Task: estimate the r2SCAN (our DFT code, on a learned potential's structure, mesh ang: 45) result for a Σ27(115) CSL boundary in copper with S substituted for the loosely packed Cu atom.
Answer: segregation energy per defect -0.37 eV and boundary energy 0.45 J/m²

Task: estimate the HSE06 (our DFT code, on a learned potential's structure, mesh ang: 32) result for the Σ3 twist (110) molybdenum grain boundary with an impurity O atom occupying interstice 1.
Answer: segregation energy per defect -1.77 eV

Task: estimate the LDA (Quantum ESPRESSO, on a learned potential's structure) result for a Σ5(210) grain boundary in Mo with S in hole 1.
Answer: segregation energy per defect -2.54 eV and boundary energy 0.26 J/m²

Task: estimate the LDA (VASP, on a learned potential's structure, mesh ang: 32) result for a Σ13(510) grain boundary in Cu with C in hole 2.
Answer: segregation energy per defect -0.84 eV